Formula  System  Method  Remark  Result
β-Si3N4(0001) with 6.0 NH2 and 6.0 NH per nm²  N atom (in a molecule with no bond to the surface; bonded to 2 C and Si; accepting an H bond from N; one of 2 alike) of intact adsorbed SiH2(NEt2)2, coverage 0.67 per nm²  r2SCAN+rVV10  -  N–C bond length 1.46 Å; N–Si bond length 1.72 Å; H···acceptor distance of the hydrogen bond accepted from N 2.35 Å; height z (z = 0 at the top heavy atom of the adsorbate-free surface) 3.1 Å
clean m-HfO$_{2}$(001)  N atom (bonded to 2 C and Hf, and to Hf of the surface; one of 2 alike) of intact adsorbed Hf(NMe2)4, coverage 0.95 per nm²  r2SCAN+rVV10  the surface is metastable, as it has a lower form; partly dissociated, with a bond stretched by over 18%; includes a rearrangement of the slab  N–C bond length 1.47 Å; N–Hf bond length 2.42 Å; nitrogen–hafnium bond distance to the surface 2.14 Å; height z (z = 0 at the top heavy atom of the adsorbate-free surface) 1.3 Å
Al$_{2}$O$_{3}$ (amorphous, 7.2 surface OH per nm²)  N atom (bonded to C and W) of intact adsorbed W(NtBu)2(NMe2)2, coverage 0.45 per nm²  r2SCAN+rVV10  one small patch, and a learned potential made the glass; the surface is metastable, as it has a lower form; at best metastable, as a reacted form is lower  N–C bond length 1.45 Å; N–W bond length 1.74 Å; height z (z = 0 at the top heavy atom of the adsorbate-free surface) 2.1 Å